Calculated properties

Calculations on W(CO)₆/bixbyite-Y₂O₃(111) (clean surface) (not dissociated, surface concentration 0.52E14 cm-2) with r²SCAN+rVV10 yield a Q_Bader(adsorbate), net of -0.36 e and a ΔE_vac on adsorption of 0.33 eV. With rev-vdW-DF2, we obtain for adsorbed SiCH₃ on Si/Ti-terminated Ti₅Si₃(0001) (remark: the program warned about an electronic state) an adsorbate net charge from Bader charge analysis of -0.63 e, a ΔΦ (after minus before adsorption) at one adsorbate per 1.44 nm² of -0.19 eV and an upper end of the adsorbate's harmonic vibrational spectrum of 3026 1/cm. Calculations on N₂O on the bare AlN(101̄0) surface (not dissociated, surface concentration 1.08E14 cm-2) with r²SCAN+rVV10 yield a Q_Bader(adsorbate), net of -0.96 e and a ΔE_vac on adsorption of 0.91 eV. Calculations on Si3H8 adsorbed on Co/Si-terminated CoSi(100) precovered with 3.4 CH2CHCH2 per nm² (1.17 nm² cell) with rev-vdW-DF2 (remark: the layer rearranges into a higher form than its reference, and a lower one may exist; it may split as it lands) yield an adsorbate net charge from Bader charge analysis of -0.09 e, an adsorption-induced work function shift Δφ of 0.32 eV and an upper end of the adsorbate's harmonic vibrational spectrum of 2165 1/cm.